Computed values

HSE06 ΔSCF on r²SCAN+rVV10 geometries predicts that a surface O atom (bonded to 2 Hf, and to Ga of the adsorbate; level with the adsorbate-free surface's top heavy atom) beside the adsorbed product of the step GaEt3 → GaEt2* + Et* on clean monoclinic HfO$_{2}$($\bar{1}$11) surface (adsorbate coverage of 0.76 per nm²) (remark: its lab check passed, but had no case like this; the product may have lower forms) has a core-level O 1s binding energy (from the vacuum level of the adsorbate-free surface, calibrated to one measured line) of 534.80 eV and a core-level O 1s binding-energy shift (relative to the substrate's own line) of -0.68 eV. PBEsol ΔSCF on r²SCAN+rVV10 geometries gives an O atom (in C5H15N2O3Sn; bonded to 2 O) of the adsorbed product of the step O-SnMe(NMe2)2* + O3 → O-Sn(NMe2)2(OOOMe)* (earlier: SnMe(NMe2)3 binds at O-H and loses NMe2 as HNMe2) on (101) face of alpha-cristobalite SiO$_{2}$ carrying 4.9 hydroxyls per square nanometre as single silanols (adsorbate coverage of 0.61 per nm²) (remark: its lab check passed, but had no case like this; the product may have lower forms; less sure, as electrons probably drifted into a level that the hole pulls down) a core-level O 1s binding energy (from the vacuum level of the adsorbate-free surface, calibrated to one measured line) of 540.67 eV and a core-level O 1s binding-energy shift (relative to the substrate's own line) of 2.73 eV. r²SCAN ΔSCF on r²SCAN+rVV10 geometries predicts that a surface O atom (bonded to 3 Al, and to Ta of the adsorbate; 0.2 Å above the adsorbate-free surface's top heavy atom) beside intact adsorbed Ta(NtBu)(NEt2)3 on clean α-Al$_{2}$O$_{3}$(0001) (adsorbate coverage of 0.73 per nm²) (remark: its lab check passed, but had no case like this; partly dissociated, with a bond stretched by over 18%) has a core-level O 1s binding energy (from the vacuum level of the adsorbate-free surface, calibrated to one measured line) of 535.72 eV, a core-level O 1s binding-energy shift (relative to the substrate's own line) of 0.38 eV, an initial-state part of the O 1s shift (relative to the substrate's own line) of 0.77 eV and a final-state (screening) part of the O 1s shift (relative to the substrate's own line) of -0.39 eV. PBEsol ΔSCF on r²SCAN+rVV10 geometries predicts that an O atom (in C2H7O3Sn; bonded to H and Sn) of the adsorbed product of the step O-Sn(OMe)3* + H2O → O-Sn(OH)(OMe)2* + MeOH (earlier: Sn(OMe)4 monomer binds at O-H and loses OMe as MeOH) on (0001)-oriented wurtzite-phase ZnO, surface-hydroxylated to 5.6 bridging OH groups/nm² (adsorbate coverage of 0.92 per nm²) (remark: its lab check passed, but had no case like this; the slab has an unscreened polarization field; the slab's own field lowers the top's lines by roughly 0.2 eV against the substrate's; the product may have lower forms) has a core-level O 1s binding energy (from the vacuum level of the adsorbate-free surface, calibrated to one measured line) of 534.90 eV and a core-level O 1s binding-energy shift (relative to the substrate's own line) of 1.38 eV.